[DFT-r2SCAN] Li₂NiSi (F4̄3m): spectrally averaged (700–1350 nm) volume-normalised absorption of a small nanosphere in water = 4.8 μm² per μm³, spectrally averaged (400–700 nm) volume-normalised absorption of a small nanosphere in water = 38.3 μm² per μm³
[DFT-r2SCAN] YMgSn (I4/mmm): spectrally averaged (700–1350 nm) volume-normalised absorption of a small nanosphere in water = 7.1 μm² per μm³, spectrally averaged (400–700 nm) volume-normalised absorption of a small nanosphere in water = 14.0 μm² per μm³
[r2SCAN+rVV10] ScAuSi (P-6m2): spectrally averaged (700–1350 nm) volume-normalised absorption of a small nanosphere in water = 3.0 μm² per μm³, spectrally averaged (400–700 nm) volume-normalised absorption of a small nanosphere in water = 11.5 μm² per μm³
[DFT-PBEsol] Ir₃Pd₃Pt₄H₂ (P4̄m2), wavelength: 633, thickness: 10: spectrally averaged (700–1350 nm) volume-normalised absorption of a small nanosphere in water = 1.8 μm² per μm³, avg. imaginary dielectric constant from band-to-band transitions (800–2500 nm) = 83.6
[DFT-r2SCAN] Na₃RhSi (P6̄m2): spectrally averaged (700–1350 nm) volume-normalised absorption of a small nanosphere in water = 7.8 μm² per μm³, spectrally averaged (400–700 nm) volume-normalised absorption of a small nanosphere in water = 52.8 μm² per μm³
[DFT-r2SCAN] YRu₃B₂ (P6/mmm): spectrally averaged (700–1350 nm) volume-normalised absorption of a small nanosphere in water = 4.6 μm² per μm³, spectrally averaged (400–700 nm) volume-normalised absorption of a small nanosphere in water = 16.8 μm² per μm³
[r2SCAN+rVV10] In₄Sn (R3̄m): spectrally averaged (700–1350 nm) volume-normalised absorption of a small nanosphere in water = 0.8 μm² per μm³, spectrally averaged (400–700 nm) volume-normalised absorption of a small nanosphere in water = 3.0 μm² per μm³
[DFT-r2SCAN] BaPtGe (P2₁3): spectrally averaged (700–1350 nm) volume-normalised absorption of a small nanosphere in water = 6.2 μm² per μm³, spectrally averaged (400–700 nm) volume-normalised absorption of a small nanosphere in water = 16.8 μm² per μm³